DFT results

OsCa2Tl3O6 (space group C2/m) was studied in r2SCAN, where its electron band mass equals 0.40 mₑ.

AgYTe2 (space group R-3m) was studied in r2SCAN+rVV10, where its electron band mass equals 0.35 mₑ.

Ba2Al3O6F (space group P-1) was studied in r2SCAN, where its electron band mass equals 0.47 mₑ.

CrGdF6 (space group R-3) was studied in r2SCAN+U, where its electron band mass equals 10.00 mₑ.